[rVV10] CrPO5 [P4/n]: ΔH_f = -2.06 eV/atom
[r2SCAN+D4] Na3Sr3Sb2Bi [P-62m]: ΔH_f = -0.98 eV/atom
[SOGGA] ordered CdSe0.6Te0.4 [R3m] (remark: doubtful: it includes the strain energy of another functional's geometry): ΔH_f = -0.42 eV/atom
[r2SCAN+SOC] intermetallic Pd2AuZn [Fm-3m]: ΔH_f = -0.35 eV/atom
[r2SCAN] intermetallic Zr3Pd2NiAl3 [P-62m]: ΔH_f = -0.77 eV/atom
[HSE06] intermetallic Zr3Fe [P4/mmm] (remark: doubtful: it includes the strain energy of another functional's geometry): ΔH_f = 0.12 eV/atom
[LDA] ordered W0.5Mo0.5S0.5Se1.5 [Pmc21], 2D slab, thickness 1 layer (remark: doubtful: it includes the strain energy of another functional's geometry): ΔH_f = -0.73 eV/atom
[r2SCAN] intermetallic Sc3PdGa5 [P-62m]: ΔH_f = -0.81 eV/atom
[HSE06] Cu3AgIn4Te8 (copper silver indium telluride) [Cm] (remark: doubtful: it includes the strain energy of another functional's geometry): ΔH_f = -0.37 eV/atom
[HSE06] SrPbHf2O6 (strontium lead hafnium oxide) [Cm]: ΔH_f = -2.98 eV/atom
[r2SCAN] RuCoPbO6 (ruthenium cobalt lead oxide) [P312]: ΔH_f = -1.11 eV/atom
[HSE06] Sn6Te3Se2 [C2/m] (remark: doubtful: it includes the strain energy of another functional's geometry): ΔH_f = -0.17 eV/atom